DFT results

1. the gas-phase ion-pair formation e⁻ + RuCp(SiH3)(CO)2 → RuCp(SiH3)(CO)⁻ (rearranged) + CO⁺ + e⁻: PBE0-D3(BJ)//ωB97X-D3(BJ) (remark: not checked against measurements) thermodynamic threshold (T = 0 K) 14.74 eV